DFT results

At the PET-OMat-S (machine-learned potential) level, In6AsSb5 (Pmm2) shows a volume per atom of 35 Å³/atom.

According to DFT-LDA, In3BN2P2 (No. 156) has a D(E) averaged from about 0.2 eV below to about 0.2 eV above EF of 0.101 states/eV per atom.

According to GGA-PBEsol, AgCrZr2 (No. 123) (+2% biaxial strain in the (001) plane) has a D(E) averaged from about 0.2 eV below to about 0.2 eV above EF of 1.066 states/eV per atom, a mean magnitude of the group velocity on the Fermi surface of 2.952 10⁵ m/s and an average in-plane stress (σxx + σyy)/2 (tensile > 0) of 1.599 GPa.

At the HSEsol level, ZnEu2H6 (No. 164) shows a largest atomic spin magnetic moment of 6.706 μB.

According to GGA-PBEsol, Li2AgAsSeS3 (Cm) (+1.2% biaxial strain in the (100) plane) has a volume per atom of 21 Å³/atom.

According to r²SCAN, RuTiHf2 (No. 123) (+1.5% biaxial strain in the (001) plane) (remark: doubtful) has an E_strained − E_unstrained of 6.485 meV per atom.

According to MACE-MPA-0 (machine-learned potential), Ga2Sc5C3 (No. 166) has a lowest ω_opt(Γ) (< 0 if imaginary) of 60.41 cm-1.

According to PET-MAD-S 1.6 (machine-learned potential), Au3RhHf2 (No. 99) (remark: without LO-TO splitting) has a highest phonon wavenumber at q = 0 (without LO–TO splitting) of 173 cm-1.

At the MACE-MPA-0 (machine-learned potential) level, CoCsBr3 (No. 194) shows a Hill-averaged shear modulus GH of 5.44 GPa, a Hill-averaged Young's modulus of 13.99 GPa, a C11 of 18.86 GPa, a C12 of 6.03 GPa, a C13 of 4.57 GPa and a C33 of 31.91 GPa.

According to GGA-PBEsol, W2AlNaO8 (No. 164) has a volume per atom of 14 Å³/atom.

At the PET-OMat-S (machine-learned potential) level, ZnMnF4 (No. 15) (remark: without LO-TO splitting) shows a highest phonon wavenumber at q = 0 (without LO–TO splitting) of 468 cm-1.

At the MACE-MPA-0 (machine-learned potential) level, GaCuSiTe4 (No. 82) (on the lattice of CuInSiTe4) shows a C44 of 20.64 GPa, a Poisson's ratio from the Hill-averaged bulk and shear moduli of 0.200, a longitudinal wave speed cL in a polycrystal of 2.908 km s⁻¹, a polycrystalline shear wave velocity of 1.780 km s⁻¹ and a Debye temperature (elastic) of 183.8 K.